Computed values

1. rhombohedral AuPd3Sb8(0001) slab (space group R-3), 3.8 Å film: mBEEF (remark: doubtful) work function 4.53 eV